At the r2SCAN level, ScH₂F (#123) shows a calculated band gap of 2.68 eV.